Computed values

4H-Ge in P63/mmc, In substituting for Ge (site 1 of 2), 12.5% In
functional: HSEsol
calculated gap between filled and empty levels: 0.000 eV

YInTeSe in No. 160, neutral yttrium on the indium site, 28-atom cell
functional: DFT (PBEsol)
calculated gap between filled and empty levels: 0.000 eV

Ge7Si5 in No. 8, germanium-site bismuth (site 4 of 7), 1 in 21
functional: DFT-LDA
calculated gap between filled and empty levels: 0.000 eV

ordered Ge0.5Si0.5C in No. 160, neutral germanium-site vacancy, 28-atom cell
functional: DFT-LDA
remark: doubtful: the moment doesn't fit the electron count, so bands are partly filled on this k-mesh
calculated gap between filled and empty levels: 0.000 eV

ordered GaAs0.25Sb0.75 in No. 38, neutral arsenic-site vacancy, 32-atom cell
functional: DFT (PBEsol)
calculated gap between filled and empty levels: 0.000 eV

PbSnS2 (lead tin sulfide) in No. 2, neutral sulfur-site vacancy (next to 4 Pb and 2 Sn), 32-atom cell
functional: DFT (PBEsol)
calculated gap between filled and empty levels: 0.072 eV

AlSb (aluminum antimonide) in No. 156, neutral aluminum on the antimony site, under +1% of biaxial strain in the (0001) plane, 36-atom cell
functional: HSEsol
calculated gap between filled and empty levels: 0.133 eV
largest spin moment on one atom: 0.122 μB

ordered W0.5Mo0.5Te2 in No. 187, neutral molybdenum self-interstitial, 24-atom cell
functional: optB88-vdW
calculated gap between filled and empty levels: 0.000 eV

Al3As2Sb in No. 156, neutral arsenic-site vacancy (site 1 of 4), 36-atom cell
functional: DFT-LDA
calculated gap between filled and empty levels: 0.000 eV

In3GaO6 in R3, Ge substituting for Ga, 1 in 4
functional: DFT-LDA
calculated gap between filled and empty levels: 0.000 eV

ordered HgTe0.25S0.75 in No. 215, tellurium-site iodine, 1 in 4
functional: DFT (PBEsol)
calculated gap between filled and empty levels: 0.000 eV

A-type Sc2O3, oxygen-site nitrogen (4-fold site), 1 in 18
functional: PBEsol0
calculated gap between filled and empty levels: 3.109 eV
net spin moment of the cell: 1 μB
largest spin moment on one atom: 0.509 μB

ordered Sn0.2Si0.8C in No. 160, neutral carbon-site vacancy (site 5 of 5), 30-atom cell
functional: GFN1-xTB (tight binding)
calculated gap between filled and empty levels: 0.000 eV

KCd4P3 (potassium cadmium phosphide) in No. 166, cadmium-site silver (3-fold site), under -3% of biaxial strain in the (0001) plane, 25% Ag
functional: r²SCANh+D4
calculated gap between filled and empty levels: 0.000 eV

Cu2ZnSnS4 (copper zinc tin sulfide) in No. 82, neutral tin on the sulfur site, 32-atom cell
functional: DFT (PBE)
calculated gap between filled and empty levels: 0.000 eV

Ga4Al2SbAs5 in No. 156, aluminum-site beryllium (site 2 of 2), 12.5% Be
functional: DFT (PBEsol)
remark: doubtful: the moment doesn't fit the electron count, so bands are partly filled on this k-mesh
calculated gap between filled and empty levels: 0.000 eV

MoSSe in No. 156, neutral selenium-site vacancy (site 4 of 4), 36-atom cell
functional: PBE+D3(BJ)
calculated gap between filled and empty levels: 0.169 eV

Ge2BiSbTe5 in No. 8, antimony-site lead, 1 in 4
functional: DFT (PBEsol)
calculated gap between filled and empty levels: 0.000 eV

Hg3S2Te in P3m1, neutral Hg-on-Te antisite, 24-atom cell
functional: r2SCAN meta-GGA
calculated gap between filled and empty levels: 0.000 eV

CrSiTe3 in No. 148, silicon-site gallium, 1 in 6
functional: DFT-LDA
remark: doubtful: the moment doesn't fit the electron count, so bands are partly filled on this k-mesh
calculated gap between filled and empty levels: 0.000 eV

ordered Ge0.25Si0.75 in No. 156, silicon-site antimony (site 8 of 9), 1 in 27
functional: DFT (PBEsol)
calculated gap between filled and empty levels: 0.000 eV

ordered W0.5Mo0.5Te0.5Se1.5 in No. 8, neutral molybdenum-site vacancy (next to 4 Se and 2 Te), 24-atom cell
functional: DFT (PBEsol)
calculated gap between filled and empty levels: 0.019 eV

ordered PbHf0.5Ti0.5O3 in No. 99, lead-site gallium, 1 in 6
functional: HSE06 hybrid DFT
calculated gap between filled and empty levels: 1.849 eV
net spin moment of the cell: 1 μB
largest spin moment on one atom: 0.169 μB

In4N3P in Pmm2, Hg substituting for In (next to 4 N), 6.25% Hg
functional: DFT-LDA
calculated gap between filled and empty levels: 0.000 eV

Ge2BiSb3Te8 in No. 6, neutral tellurium-site vacancy (site 8 of 8), 28-atom cell
functional: DFT-LDA
calculated gap between filled and empty levels: 0.129 eV

ordered Cd0.5Hg0.5S0.5Se0.5 in No. 160, selenium-site arsenic, 14.3% As
functional: PBE+D3(BJ)
calculated gap between filled and empty levels: 0.000 eV

NaFeO2 (sodium iron oxide) in No. 12, iron-site cadmium, 1 in 8
functional: DFT (PBE)
calculated gap between filled and empty levels: 0.042 eV

MgH2 (magnesium hydride) in No. 74, neutral hydrogen-site vacancy (2-fold site), 72-atom cell
functional: B3LYP
calculated gap between filled and empty levels: 2.233 eV
net spin moment of the cell: 1 μB
largest spin moment on one atom: 0.022 μB

ordered Ge0.3Si0.7 in No. 5, neutral germanium-site vacancy (site 2 of 2), 40-atom cell
functional: DFT (PBE)
calculated gap between filled and empty levels: 0.000 eV

ZnGeCSe in I212121, Ga substituting for Ge, under +3% of biaxial strain in the (100) plane (on the ordered crystal's own axes), 12.5% Ga
functional: DFT (PBEsol)
calculated gap between filled and empty levels: 0.000 eV

LaAlSi (lanthanum aluminum silicide) in No. 109, silicon-site germanium, 1 in 10
functional: DFT (PBEsol)
remark: doubtful
calculated gap between filled and empty levels: 0.000 eV

Mg2HgS2Se in P3m1, Bi substituting for Se, 1 in 4
functional: PBEsol+D3
remark: doubtful: the moment doesn't fit the electron count, so bands are partly filled on this k-mesh
calculated gap between filled and empty levels: 0.000 eV